First-principles data

LAK run on TaIr2Ga (I4/mmm, No. 139) (remark: doubtful: it includes the strain energy of another functional's geometry) finished: formation energy = -0.7 eV/atom
SOGGA11 run on MgZnCdSSe2 (Cc) finished: formation energy = -0.8 eV/atom
SevenNet-l3i5 (machine-learned potential) run on BaNiZnAs2 (I-4m2) finished: formation energy = -0.6 eV/atom
DFT-PBEsol run on Y2PdZnO6 (R-3) finished: formation energy = -2.2 eV/atom
r2SCAN+D3(BJ)-ATM run on Fr5CuO2S (P4/mmm) finished: formation energy = -1.1 eV/atom
DFT-PBEsol run on Ba3TaNbO8 (R3m, No. 160) finished: formation energy = -3.0 eV/atom
RPA@r2SCAN run on BaNiCu (P-6m2, No. 187) finished: formation energy = 0.0 eV/atom
PET-OMat-S (machine-learned potential) run on In2Al3As3P2 (R3m, No. 160) finished: formation energy = -0.4 eV/atom
SCAN run on Mg3ZnN (Pm-3m, No. 221) (remark: doubtful: it includes the strain energy of another functional's geometry) finished: formation energy = -0.4 eV/atom
SCAN run on Sn4Se5S3 (Cm, No. 8) (remark: doubtful: it includes the strain energy of another functional's geometry) finished: formation energy = -0.4 eV/atom
r2SCAN+rVV10 run on AuNiSb2 (P-3m1, No. 164) finished: formation energy = -0.1 eV/atom
DFT-PBEsol run on Cs2Bi2O5 (P1) finished: formation energy = -1.3 eV/atom
optB88-vdW run on WPtAg (P4/nmm, No. 129) finished: formation energy = -0.1 eV/atom
DFT-r2SCAN run on Fe3Se4 (Fd-3m, No. 227) (remark: not the ground state; doubtful) finished: formation energy = -0.2 eV/atom; vs experimental value: Fe3Se4 (C2/m): formation enthalpy = -212.2 kJ/mol
DFT-HSE06 run on Zr2TiAu (P42/mmc) (remark: doubtful: it includes the strain energy of another functional's geometry) finished: formation energy = -0.3 eV/atom
DFT-PBEsol run on SrRuO4F (C2/m, No. 12) finished: formation energy = -1.7 eV/atom
MACE-MPA-0 (machine-learned potential) run on K2Sn2Se5S (P1, No. 1) finished: formation energy = -0.7 eV/atom
r2SCAN+rVV10 run on SrRh2Sb2 (P3221, No. 154) (remark: doubtful: it includes the strain energy of another functional's geometry) finished: formation energy = -0.7 eV/atom
DFT-r2SCAN run on MgSn2P2 (Cmc21) finished: formation energy = -0.2 eV/atom
r2SCAN+D3(BJ)-ATM run on TaNbAs2P2 (P-1, No. 2) finished: formation energy = -0.7 eV/atom
r2SCAN+D3(BJ) run on Mg2CdZn2S5 (I-4m2, No. 119) (remark: doubtful: it includes the strain energy of another functional's geometry) finished: formation energy = -1.3 eV/atom
PET-OMat-S (machine-learned potential) run on In2SSe2 (Imm2) finished: formation energy = -0.5 eV/atom
DFT-r2SCAN run on Zn2PbSiSbP3 (P1, No. 1) finished: formation energy = -0.1 eV/atom
DFT-PBEsol run on Hg2SnGeAs4 (I-42m) finished: formation energy = 0.0 eV/atom